Calculated properties

According to r2SCAN, MoRh3Al2 in P4/mmm has a mean density of states in a window of roughly ±0.2 eV centred on E_F of 0.348 states/eV per atom.
According to HSEsol, the (11-20) TiHf2NbC4 surface in R3m (film thickness 8.0 Å) has a mean density of states in a window of roughly ±0.2 eV centred on E_F of 0.203 states/eV per atom.
At the rVV10 level, a two-dimensional crystal of IrPt2S6 in C2/m (layer count 2) shows a mean density of states in a window of roughly ±0.2 eV centred on E_F of 0.509 states/eV per atom.
At the vdW-DF3-opt1 level, the (001) YZrGe surface in I4/mmm (film thickness 7.9 Å) shows a mean density of states in a window of roughly ±0.2 eV centred on E_F of 1.078 states/eV per atom.
According to PBEsol, the (110) MoMn2Al surface in Fm-3m (film thickness 4.1 Å) (remark: doubtful) has a mean density of states in a window of roughly ±0.2 eV centred on E_F of 1.020 states/eV per atom, a spin polarization ratio near the Fermi energy of 3.84 % and a largest atomic spin magnetic moment of 1.855 μB.
At the HSE06 level, the (001) ZrPdSb surface in Pnma (film thickness 4.0 Å) shows a mean density of states in a window of roughly ±0.2 eV centred on E_F of 0.540 states/eV per atom.
At the r2SCAN level, the (110) surface of ScNi5Al4 in P4/mmm (4.1 Å film) (remark: doubtful) shows a mean density of states in a window of roughly ±0.2 eV centred on E_F of 0.533 states/eV per atom.
At the r2SCAN level, the (100) La2Rh2In surface in P4/mbm (film thickness 11.4 Å) shows a mean density of states in a window of roughly ±0.2 eV centred on E_F of 0.562 states/eV per atom.
At the SCAN+rVV10 level, LaCoPdSb2 in P4/nmm shows a mean density of states in a window of roughly ±0.2 eV centred on E_F of 0.419 states/eV per atom.
At the LDA level, the (001) TiGaAl surface in I41/amd (film thickness 6.0 Å) shows a mean density of states in a window of roughly ±0.2 eV centred on E_F of 0.457 states/eV per atom.
According to HISS, U2Ni2Sn in P4/mbm has a mean density of states in a window of roughly ±0.2 eV centred on E_F of 0.656 states/eV per atom, a spin polarization ratio near the Fermi energy of 16.30 % and a largest atomic spin magnetic moment of 1.837 μB.
At the PBEsol level, the (101) Zr3RuFe2 surface in P4/mmm (film thickness 6.0 Å) shows a mean density of states in a window of roughly ±0.2 eV centred on E_F of 1.137 states/eV per atom, a spin polarization ratio near the Fermi energy of -19.06 % and a largest atomic spin magnetic moment of 1.659 μB.
According to LDA, the (001) TiTa surface in P4/nmm (film thickness 12.9 Å) has a mean density of states in a window of roughly ±0.2 eV centred on E_F of 1.637 states/eV per atom.
At the MVS level, the (110) RuRhAl2 surface in Fm-3m (film thickness 4.2 Å) (remark: doubtful) shows a mean density of states in a window of roughly ±0.2 eV centred on E_F of 0.919 states/eV per atom.
According to TM, the (110) Rh4CoNi4 surface in I4/mmm (film thickness 10.8 Å) has a mean density of states in a window of roughly ±0.2 eV centred on E_F of 1.337 states/eV per atom, a spin polarization ratio near the Fermi energy of -25.20 % and a largest atomic spin magnetic moment of 1.936 μB.
At the PBEsol level, the (10-10) CaPtSn surface in P-62m (film thickness 19.1 Å) shows a mean density of states in a window of roughly ±0.2 eV centred on E_F of 0.476 states/eV per atom.
According to rMS-RPBEl, the (001) surface of Mg4Co in C2/c (15.6 Å film) has a mean density of states in a window of roughly ±0.2 eV centred on E_F of 0.475 states/eV per atom, a spin polarization ratio near the Fermi energy of -18.58 % and a largest atomic spin magnetic moment of 1.261 μB.
According to r2SCAN, the (0001) Cu3In surface in P63/mmc (film thickness 10.7 Å) has a mean density of states in a window of roughly ±0.2 eV centred on E_F of 0.341 states/eV per atom.
According to HSE12, the (100) Ti6CN2O3 surface in C2/m (film thickness 12.8 Å) has a mean density of states in a window of roughly ±0.2 eV centred on E_F of 0.323 states/eV per atom.
According to LDA, Mg3Au2Zn in P4/mmm has a mean density of states in a window of roughly ±0.2 eV centred on E_F of 0.272 states/eV per atom.
At the r2SCAN level, the (010) CaMgNi2In4 surface in Amm2 (film thickness 8.4 Å) shows a mean density of states in a window of roughly ±0.2 eV centred on E_F of 0.549 states/eV per atom.
At the LDA level, a thin (111)-oriented layer of Y2Ni6B (ca. 9 Å thick, in the ordered crystal's own setting) shows a mean density of states in a window of roughly ±0.2 eV centred on E_F of 0.542 states/eV per atom.
According to r2SCAN, plutonium oxybromide in P4/nmm (remark: doubtful) has a mean density of states in a window of roughly ±0.2 eV centred on E_F of 0.723 states/eV per atom and a spin polarization ratio near the Fermi energy of 100 %.
According to r2SCAN, Ge2Si5C in Cm has a mean density of states in a window of roughly ±0.2 eV centred on E_F of 0.027 states/eV per atom.
According to HSE06, a thin (10-10)-oriented layer of SrLa2Cu6 (~13 Å thick ({11-20} of the parent hexagonal lattice), outermost Cu replaced by Li) has a mean density of states in a window of roughly ±0.2 eV centred on E_F of 0.555 states/eV per atom, a spin polarization ratio near the Fermi energy of 8.54 % and a largest atomic spin magnetic moment of 0.191 μB.
At the HSE06 level, the (010) Zr5C4N surface in Immm (film thickness 7.0 Å) shows a mean density of states in a window of roughly ±0.2 eV centred on E_F of 0.164 states/eV per atom.
According to HSE06, the (010) Hf4O surface in Fdd2 (film thickness 13.9 Å) has a mean density of states in a window of roughly ±0.2 eV centred on E_F of 0.539 states/eV per atom.
At the PBEsol level, Ti2Rh6B in Fm-3m shows a mean density of states in a window of roughly ±0.2 eV centred on E_F of 0.565 states/eV per atom.
According to LDA, the (10-10) Mg6Rh2Pd surface in P-3m1 (film thickness 7.8 Å) has a mean density of states in a window of roughly ±0.2 eV centred on E_F of 0.420 states/eV per atom.
According to HSE06, CoTeS in P3m1 has a mean density of states in a window of roughly ±0.2 eV centred on E_F of 0.321 states/eV per atom and a mean magnitude of the group velocity on the Fermi surface of 7.440 10⁵ m/s.
At the r2SCAN level, the (101) Mg2NbPd3 surface in P4/mmm (film thickness 5.6 Å) shows a mean density of states in a window of roughly ±0.2 eV centred on E_F of 0.511 states/eV per atom.
At the HSE06 level, the (001) EuNiSi2 surface in Cmcm (film thickness 4.0 Å) (remark: not the ground state) shows a mean density of states in a window of roughly ±0.2 eV centred on E_F of 0.377 states/eV per atom, a spin polarization ratio near the Fermi energy of -6.62 % and a largest atomic spin magnetic moment of 6.973 μB.